Calculated properties

Within PET-OMat-S (machine-learned potential), LiInS2 [R3m, rhombohedral] is found to have a bulk modulus of 32 GPa.

Within PET-OMat-S (machine-learned potential), AgPdGa [P-6m2] is found to have a bulk modulus of 110 GPa.

TaCo2B2 [I4/mmm, tetragonal] was studied in HSE06 hybrid DFT, where its bulk modulus equals 323 GPa.

Sr3La2O5Te [P4/mmm, tetragonal] was studied in SevenNet-l3i5 (machine-learned potential) (remark: doubtful: it relaxed to a cell whose proportions differ from the given one's by over 8%), where its bulk modulus equals 57 GPa.

Within MACE-MPA-0+D3(BJ) (machine-learned potential), BiSb3Te4Br4 [Cm, monoclinic] is found to have a bulk modulus of 20 GPa.

Ti2PtPd3 [Pmm2] was studied in DFT (PBEsol), where its bulk modulus equals 198 GPa.

FeNi5 [P-62m] was studied in DFT (PBEsol), where its bulk modulus equals 226 GPa.

Within SevenNet-0 (machine-learned potential), RuRh3Sn8 [P422, tetragonal] is found to have a bulk modulus of 104 GPa.

Within HSE06 hybrid DFT, Hf2WPd [P4/mmm, tetragonal] is found to have a bulk modulus of 167 GPa.

In2SbSe [P4/mmm] was studied in PET-OMAD-S (machine-learned potential), where its bulk modulus equals 55 GPa.

Within PET-OMat-S (machine-learned potential), V4CrFe [P4/mmm, tetragonal] is found to have a bulk modulus of 200 GPa.

Within DFT (PBEsol), AgInSn [Amm2, orthorhombic] is found to have a bulk modulus of 63 GPa.

KScIn2Br6 [R3, rhombohedral] was studied in HSE06 hybrid DFT, where its bulk modulus equals 12 GPa.

ZnHfN2 [I41/amd, tetragonal] was studied in DFT-LDA, where its bulk modulus equals 230 GPa.

Sn3Ge8Pb [P3m1, trigonal] was studied in DFT (PBEsol), where its bulk modulus equals 54 GPa.

Within DFT (PBEsol), In3Ga3Sb5As [P3m1, trigonal] is found to have a bulk modulus of 48 GPa.

Within HSE06+D3(BJ), Ga2SeS4 [C2/m] is found to have a bulk modulus of 27 GPa.

Within DFT (PBEsol), Y6Pd2Li3Ag [I4mm, tetragonal] is found to have a bulk modulus of 52 GPa.

Within PET-OMat-S (machine-learned potential), Cd6S3Se2Te [P-4m2, tetragonal] is found to have a bulk modulus of 46 GPa.

Within DFT (PBEsol), Hg4ZnS5 [R3m, rhombohedral] is found to have a bulk modulus of 62 GPa.

Within MACE-MPA-0 (machine-learned potential), CsKPdC2 [P3m1] is found to have a bulk modulus of 32 GPa.

Within HSE06 hybrid DFT, La2InGa [P4/mmm, tetragonal] is found to have a bulk modulus of 53 GPa.

BaSrPtGe [R3m] was studied in MACE-MPA-0 (machine-learned potential), where its bulk modulus equals 13 GPa.

Within PET-OMat-S (machine-learned potential), Hg2As3P [Pc, monoclinic] is found to have a bulk modulus of 41 GPa.